Computed values

HSE06 on r2SCAN geometries gives an O atom (bonded to 1 In and 2 Ga; 2.32 Å from the defect) at an O vacancy holding one H (charge +1; as H on metal; the missing O was bonded to 1 In, 1 Ga and 2 Zn; nearest metals Ga at 1.9 Å, Zn at 2.0 Å, In at 2.1 Å, Zn at 2.6 Å and Ga at 3.5 Å) in amorphous InGaZnO₄ cooled from the melt at 270 K/ps (remark: such values missed their lab check; a learned potential made the glass) a NQCC C_Q for ¹⁷O of 5.89 MHz.